formula	symmetry	functional	incompressibility [GPa]
orthorhombic Ga2Al2P3As	Cmm2, No. 35	GFN1-xTB (tight binding)	61
monoclinic Hf2Te3Se5	Pm, No. 6	PBEsol	32
tetragonal CaMgY2	P4/mmm, No. 123	PBEsol	33
Mn4Co5Ni	P4/mmm	PBEsol	184
trigonal Zn2SnGeW2O12	P-3, No. 147	SevenNet-0 (machine-learned potential)	171
monoclinic Ba3Sr3BiSb2Cl3	Cm, No. 8	PET-MAD-S 1.6 (machine-learned potential)	22
orthorhombic CoNiB2	Pmc21, No. 26	HSE06	308
rhombohedral BaIrNiCu	R3m, No. 160	PBEsol	89
orthorhombic Zr4CN2O	Cmmm, No. 65	HSE06	241
monoclinic Al4Si4TeSe3	Pm, No. 6	r2SCAN+rVV10	37
monoclinic Sc8As3Se4	C2/m, No. 12	PET-OMat-S (machine-learned potential)	76
triclinic SrCaAg2O4	P-1, No. 2	PBEsol	97